Computed values

Li2NiCu9 [P-3m1] was studied in AM05, where its density of states within about 0.4 eV of the Fermi level equals 0.363 states/eV per atom.

A neutral vacant Ge site (11-fold site) in rhombohedral Mn$_{12}$Ge$_5$ [R32] (supercell size: 34 atoms) was studied in r²SCAN, where its mean outward shift of the defect site's first shell of neighbours equals -0.100 Å and its largest shift of a host atom equals 0.765 Å.

a cubic SnSSe(110) slab [F-43m] (9.4-Å-thick slab) was studied in HISS, where its ionization energy equals 6.5 eV.

Within HSE, a neutral In vacancy in InGaAl4Sb6 [Pm] (48-atom cell) is found to have a calculated widest gap near the Fermi level of 0.798 eV, a net spin moment of the cell of 1 μB and a largest spin moment on one atom of 0.208 μB.

Within r²SCAN+D3(BJ), a neutral vacant N site (next to 4 Ta) in orthorhombic MgTa$_2$N$_4$ [Cmcm] (42-atom supercell, referenced to the pure elements) is found to have a defect formation energy of 2.8 eV.

Within r²SCAN, Lu-site Ta in thortveitite-type lutetium pyrosilicate (1 of 6 replaced) is found to have a substitution energy of 5.7 eV.

A neutral Cu-on-Pt antisite (site 3 of 4) in tetragonal Pt$_9$CuSn$_2$ [P4/mmm] (supercell size: 24 atoms) was studied in HSE, where its density of states within about 0.4 eV of the Fermi level equals 0.492 states/eV per atom.

Cs substituting for Ba in BaSi2 [P4332] (1 in 16) was studied in r²SCAN, where its calculated widest gap near the Fermi level equals 0.201 eV and its calculated gap between filled and empty levels equals 0.000 eV. In experiments on undoped BaSi2 (orthorhombic, BaSi2 type, Pnma), the band gap is 1.3 eV (300 K, indirect; one of two listed values).

Within r²SCAN+rVV10, L12 CoPt$_3$ is found to have a density of states within about 0.4 eV of the Fermi level of 0.788 states/eV per atom, a spin polarisation near the Fermi level of -19.01 % and a largest spin moment on one atom of 2.280 μB. Measurements on it find an ordered moment of 1.64 μB (L1_2 ordered, for Co, bulk, chemically ordered, polarized neutron scattering).

a monoclinic Pb$_2$Sn$_2$SeTe$_3$(010) slab [C2/m] (6.7-Å-thick slab) was studied in r²SCAN, where its work function equals 4.2 eV.

Within r²SCAN, a neutral B vacancy in CsB3H3 [Fm-3m] (28-atom cell, from the pure elements) is found to have a defect formation energy of 3.2 eV.

Within DFT-LDA, a sheet of Ga2Se5 [C2/m] (2 layers) is found to have an ionization energy of 5.4 eV.